{"formula": "MgF2 (110)", "case": "reaction Mg* + 2 F* + NMe3(g) → Mg vacancy + MgF2(NMe3)(g) at a top Mg atom (originally bonded to 5 F), A = 1.58 nm² per surface cell", "xc": "rev-vdW-DF2//r2SCAN+rVV10", "remark": "not checked against measurements", "total reaction energy per atom removed [eV]": 4.19}
{"formula": "F_S in free-standing monolayer 2H-WS2 under 2% biaxial tensile strain", "xc": "r2SCAN+rVV10", "remark": "such values missed their lab check", "(0/+) defect level above the top of the valence band [eV]": 0.66, "(0/+) defect level below the bottom of the conduction band [eV]": 0.81, "position of the +1/0 defect transition level relative to E_vac [eV]": -5.15, "(-/0) defect level above the top of the valence band [eV]": 1.84, "(-/0) defect level below the bottom of the conduction band [eV]": -0.37, "position of the 0/-1 defect transition level relative to E_vac [eV]": -3.97}
{"formula": "vacancy on the C site near the Al2O3-on-4H-SiC(0001) interface", "case": "Si-coordinated site (CN = 4) in 4H-SiC, d = 1.4 Å from interface 1, (0001) Si face in contact with Al2O3", "xc": "HSE06", "remark": "one site in one model; the defect moves or rebonds away from this site; not converged with the cell's size; this method missed its lab check; includes rebonding", "configuration-coordinate difference ΔQ between the +4 and +2 charge states [amu^½ Å]": 8.1}
{"formula": "Al3Sc", "sg": "Pm-3m", "case": "K on Sc's site, rich limits set by the pure elements or spontaneous vacancies, ignoring other compounds", "xc": "RPBE on r2SCAN geometries", "remark": "not checked against measurements", "solution energy of K under Al-rich conditions, relative to bulk K [eV]": 2.29, "solution energy of K under Sc-rich conditions, relative to bulk K [eV]": 4.04}
{"formula": "magnesium aluminate spinel", "case": "Ce_Al defect", "xc": "HSE06", "remark": "less sure for a partly filled d or f shell; the host's gap may be too narrow; not checked against measurements", "(0/+) defect level above the top of the valence band [eV]": 3.83, "(0/+) defect level below the bottom of the conduction band [eV]": 3.35}
{"formula": "gallium nitride", "case": "(In_Ga–V_Ga) defect complex, overall spin moment 3 μB when the defect charge is 0, 2 μB when it is -1", "xc": "DD-r2SCAN", "remark": "the spin is unsure; such values missed their lab check", "0 K emission peak width (FWHM) for capture of a CBM electron by the 0 charge state [eV]": 0.37, "PL FWHM (0 K, hole capture, initial charge -1) [eV]": 0.34}
{"formula": "hydroxylated wurtzite ZnO(0001), with 5.6 bridging OH per nm²", "case": "recoil ejection of OH from the surface, kick along the outward normal to the group OH as a whole, which has 3 O-Zn bonds to the surface and whose O lies 0.96 Å below the highest atom, 1.08 nm² cell at 0 K, one trajectory after a recoil of 4.499 eV", "xc": "r2SCAN molecular dynamics", "OH height at 7.74 fs relative to its initial position [Å]": 0.54, "OH height at 16.45 fs relative to its initial position [Å]": 1.06, "OH height at 25.45 fs relative to its initial position [Å]": 1.52, "OH height at 37.45 fs relative to its initial position [Å]": 2.03, "OH height at 50.95 fs relative to its initial position [Å]": 2.51}
{"formula": "anatase TiO2(001) hydroxylated to 4.7 terminal OH groups/nm²", "case": "Zr atom (in C11H24N3Zr; bonded to 3 N and 5 C, and to O of the surface) of reacted ZrCp(NMe2)3 (turned into C11H24N3Zr (with H from the slab, on O)), coverage 0.78 × 10¹⁴ cm⁻²", "xc": "r2SCAN+rVV10", "remark": "the real surface's full reconstruction is left out; other products may be lower", "d_min(Zr–N) [Å]": 2.02, "longest Zr–N bond length [Å]": 2.50, "d_min(Zr–C) [Å]": 2.52, "longest Zr–C bond length [Å]": 2.54, "interatomic distance of the Zr-O bond (adsorbate to substrate) [Å]": 2.33, "vertical distance above the highest heavy atom of the adsorbate-free surface [Å]": 2.5}
{"formula": "I transfer to the surface (MoI4* → MoI3* + I*) on the Si-terminated (112) slab of tetragonal MoSi2 with a preadsorbed Mo layer of 19.4 atoms nm⁻²", "case": "lateral cell area: 1.24 nm²", "xc": "optB88-vdW//rev-vdW-DF2", "remark": "the same calculation in rev-vdW-DF2 missed its lab check on clean surfaces' barriers; the barrier may be too high, as the path starts above the reactants' lowest state; the surface itself rearranges; the layer rearranges into a lower form than its reference; only an estimate, as no saddle converged; further bonds break past the saddle", "ETS − E(gas-phase reactant) [eV]": -7.96}
{"formula": "α-quartz SiO2", "sg": "P3221", "case": "Re on Si's site, charge +2, spin 1/2, about C2 symmetry, nucleus: Re with 4 O at 1.77 Å, part of the defect and with the most spin", "xc": "PBEsol on HSE06 geometries", "Voronoi atomic spin population ρ [electrons]": 0.612}
{"formula": "bare hexagonal La2O3(0001)", "case": "ordered monolayer of the thiol C10H5F17S (R-SH → RS* + H*, R = 1H,1H,2H,2H-perfluorodecyl, H* on a surface anion), 2.99 molecules per nm², 2 per cell", "xc": "BEEF-vdW on rev-vdW-DF2 geometries", "remark": "this kind of calculation missed its lab check; such changes were mostly too negative; includes a rearrangement of the surface", "coating-induced vacuum level shift without band bending [eV]": 1.28}
{"formula": "hydrogen interstitial defect in amorphous In-Si-Zn oxide of metal composition In:Si:Zn = 3:1:2", "case": "q = +1, O–H group with O–In = 2.12, 2.15, 2.39 Å and H···O = 1.81 Å to the next O", "xc": "r²SCAN", "remark": "a learned potential made the glass; this method's wavenumbers just missed their lab check", "ω(O-H), harmonic stretch [cm-1]": 3307, "O-H bond length [Å]": 0.987, "Bader charge of H [e]": 0.62}
{"formula": "Cl at the Σ27 (115)[1-10] symmetric tilt grain boundary in fcc Cu", "case": "substituting for Cu, 1.0 solute atoms per nm²", "xc": "r2SCAN + Landauer transport", "remark": "this method missed its lab check on pure metals' clean boundaries; may depend on the cell's size; the solute changed the boundary's structure; may not be converged; the boundary changed form in its last relaxation", "increase in resistance-area product over the clean boundary [fΩ m²]": 0.134, "specific resistance (resistance × area) [fΩ m²]": 0.255, "mean electron reflection probability [%]": 22.4, "Landauer conductance per unit area [×10¹⁵ S/m²]": 0.8766}
{"formula": "Si(110) with adsorbed H covering the rest of the surface", "case": "band of the symmetric stretch of H bonded to B and Ge (one mode per cell) at the reacting site after the step B2H6(g) → BH3* + BH3(g) (at two bonded surface atoms (bare Ge and bare Ge)), A_cell = 1.3 nm²", "xc": "PBEsol", "remark": "not checked against measurements; the product may have lower forms", "infrared band strength per cell for out-of-plane polarisation [km/mol]": 3.1}
{"formula": "AlAs", "sg": "F-43m", "case": "recoiling Al atom, bonded to 4 As, 144-atom cell at 0 K, kicked along [-1 0.15 0.55], 46° from pointing at a bonded neighbour, on a line that passes 1.1 Å from the As atom 4.6 Å ahead, one trajectory after a recoil of 29.7 eV", "xc": "r2SCAN molecular dynamics", "potential energy increase ΔU with respect to the ideal lattice after 35.93 fs [eV]": 9.83, "potential energy increase ΔU with respect to the ideal lattice after 54.4 fs [eV]": 12.67, "potential energy increase ΔU with respect to the ideal lattice after 81.89 fs [eV]": 18.78, "potential energy increase ΔU with respect to the ideal lattice after 123.24 fs [eV]": 21.83, "potential energy increase ΔU with respect to the ideal lattice after 180.58 fs [eV]": 21.39, "potential energy increase ΔU with respect to the ideal lattice after 271.24 fs [eV]": 20.89}
{"formula": "EtOH adsorbed on fluorinated bixbyite Y2O3(111), with 9.3 F per nm²", "case": "coverage 0.52 × 10¹⁴ cm⁻², molecular state", "xc": "rev-vdW-DF2//r2SCAN+rVV10", "remark": "not checked against measurements; one of several forms of this termination", "adsorption energy (negative if bound) [eV]": -0.92}